When gaseous InF2I (name: difluoroiodoindium) is calculated with ωB97M-V//ωB97X-D3(BJ), the energy change on structural relaxation of the cation after vertical ionization is -0.51 eV and the anion energy change on optimisation from the neutral molecule's geometry is -1.17 eV.
When gaseous Ni(NH3) (name: amminenickel) is calculated with ωB97M-V//ωB97X-D3(BJ) (remark: a ground state's spin is unsure; spin-contaminated; not a one-electron transition, so may not be a spectrum's first strong band), the energy change on structural relaxation of the cation after vertical ionization is -0.02 eV and the energy change on geometry relaxation after vertical electron attachment to the neutral (anion breaks into loosely associated fragments) is -0.28 eV.
We ran ωB97M-V//ωB97X-D3(BJ) on gaseous WHF (name: fluorohydridotungsten) and found that its energy change on structural relaxation of the cation after vertical ionization is -0.23 eV.
When gaseous MnCl(CO) (name: carbonylchloromanganese) is calculated with ωB97M-V//ωB97X-D3(BJ), the energy change on structural relaxation of the cation after vertical ionization is -0.55 eV.
We ran ωB97M-V//ωB97X-D3(BJ) on gaseous BH2Ph (name: phenylborane) and found that its energy change on structural relaxation of the cation after vertical ionization is -0.21 eV and its anion energy change on optimisation from the neutral molecule's geometry is -0.05 eV.
When gaseous GeMe3(CF3) (name: trimethyl(trifluoromethyl)germane) is calculated with ωB97M-V//ωB97X-D3(BJ), the energy change on structural relaxation of the cation after vertical ionization is -1.33 eV.
When gaseous HfEtCl3 (name: trichloro(ethyl)hafnium) is calculated with ωB97M-V//ωB97X-D3(BJ), the energy change on structural relaxation of the cation after vertical ionization is -0.83 eV and the anion energy change on optimisation from the neutral molecule's geometry is -0.61 eV.
We ran ωB97M-V//ωB97X-D3(BJ) on gaseous GaBr3(SMe2) (name: tribromo(dimethyl sulfide)gallium) and found that its energy change on structural relaxation of the cation after vertical ionization is -0.81 eV.
We ran ωB97M-V//ωB97X-D3(BJ) on gaseous CrO2I2 (name: diiododioxochromium) (remark: spin-contaminated) and found that its positive-ion energy change on relaxing from the neutral's geometry (ion undergoes rearrangement) is -0.46 eV.
We ran ωB97M-V//ωB97X-D3(BJ) on gaseous Ru(CO)3(thf) (name: tricarbonyl(tetrahydrofuran)ruthenium) and found that its energy change on structural relaxation of the cation after vertical ionization is -1.01 eV and its anion energy change on optimisation from the neutral molecule's geometry is -0.38 eV.
When gaseous SnBr4 (name: tin tetrabromide) is calculated with ωB97M-V//ωB97X-D3(BJ), the energy change on structural relaxation of the cation after vertical ionization is -0.82 eV and the anion energy change on optimisation from the neutral molecule's geometry is -0.97 eV.
We ran ωB97M-V//ωB97X-D3(BJ) on gaseous MoBr(CO)3 (name: bromotricarbonylmolybdenum) and found that its energy change on structural relaxation of the cation after vertical ionization is -0.51 eV and its anion energy change on optimisation from the neutral molecule's geometry is -0.37 eV.
When gaseous SiCl(OSiH3) (name: chloro(siloxo)silicon) is calculated with ωB97M-V//ωB97X-D3(BJ), the energy change on structural relaxation of the cation after vertical ionization is -0.77 eV and the anion energy change on optimisation from the neutral molecule's geometry is -0.32 eV.
When gaseous Pt(MeCp)Me (name: methyl(methylcyclopentadienyl)platinum) is calculated with ωB97M-V//ωB97X-D3(BJ) (remark: a ground state's spin is unsure), the energy change on structural relaxation of the cation after vertical ionization is -0.70 eV and the energy change on anion relaxation after vertical electron attachment (with structural rearrangement) is -0.47 eV.
When gaseous Si(NEtMe)(OMe)3 (name: (ethylmethylamino)trimethoxysilane) is calculated with ωB97M-V//ωB97X-D3(BJ), the energy change on structural relaxation of the cation after vertical ionization is -0.70 eV.
We ran ωB97M-V//ωB97X-D3(BJ) on gaseous EtCpH (name: 1-ethylcyclopentadiene) and found that its energy change on structural relaxation of the cation after vertical ionization is -0.21 eV.
We ran ωB97M-V//ωB97X-D3(BJ) on gaseous Rh(EtCp)(cod) (name: (1,5-cyclooctadiene)(ethylcyclopentadienyl)rhodium) and found that its energy change on structural relaxation of the cation after vertical ionization is -0.54 eV.
We ran ωB97M-V//ωB97X-D3(BJ) on gaseous ZrPhCl3 (name: trichloro(phenyl)zirconium) and found that its energy change on structural relaxation of the cation after vertical ionization is -0.50 eV and its anion energy change on optimisation from the neutral molecule's geometry is -0.36 eV.
We ran ωB97M-V//ωB97X-D3(BJ) on gaseous SnHBr2 (name: dibromohydridotin) and found that its energy change on structural relaxation of the cation after vertical ionization is -0.95 eV and its anion energy change on optimisation from the neutral molecule's geometry is -0.72 eV.
We ran ωB97M-V//ωB97X-D3(BJ) on gaseous ZrCl(NH2) (name: amidochlorozirconium) (remark: a ground state's spin is unsure) and found that its energy change on structural relaxation of the cation after vertical ionization is -0.20 eV and its anion energy change on optimisation from the neutral molecule's geometry is -0.11 eV.
We ran ωB97M-V//ωB97X-D3(BJ) on gaseous P(OMe) (name: methoxophosphorus) and found that its energy change on structural relaxation of the cation after vertical ionization is -0.35 eV and its anion energy change on optimisation from the neutral molecule's geometry is -0.11 eV.
When gaseous Si(OMe)3(OPh) (name: trimethoxy(phenoxy)silane) is calculated with ωB97M-V//ωB97X-D3(BJ), the energy change on structural relaxation of the cation after vertical ionization is -0.50 eV.
We ran ωB97M-V//ωB97X-D3(BJ) on gaseous SiF3(NEtMe) (name: (ethylmethylamino)trifluorosilane) and found that its energy change on structural relaxation of the cation after vertical ionization is -0.55 eV.
When gaseous SnCl(NMe2) (name: chloro(dimethylamido)tin) is calculated with ωB97M-V//ωB97X-D3(BJ) (remark: a structure keeps a stray imaginary mode), the energy change on structural relaxation of the cation after vertical ionization is -0.52 eV.